1. monoclinic zirconia, F_i-Ge_Zr complex, charge 0, spin 1/2, about C1 symmetry, nucleus: Zr with 8 O at 2.05 to 2.38 Å, 2.23 Å from the atom with the most spin: PBEsol on HSE06 geometries (remark: a lower, rearranged state exists; the isotropic part is numerically unsure by about 3 MHz; the isotropic part lacks core polarization) isotropic ⁹¹Zr hyperfine coupling a 10.5 MHz
2. HZO in Pc, no. 7, Y_Zr-F_O complex, polar orthorhombic phase, Hf and Zr in alternate (001) planes, charge -1, spin 1/2, on the O site with 1 Hf and 2 Zr at a mean 2.11 Å, about C1 symmetry, nucleus: Zr with 6 O at 2.11 to 2.40 Å and 1 F at 2.19 Å, with the most spin: DD-PBE0 on HSE06 geometries (remark: hardly checked against measurements for such a metal; this charge is never the stable one; much of the isotropic part may be the PAW potential's error; the isotropic part is numerically unsure by about 3 MHz; the orbital term is left out, and may be large; the isotropic part lacks core polarization) isotropic ⁹¹Zr hyperfine coupling a 92.3 MHz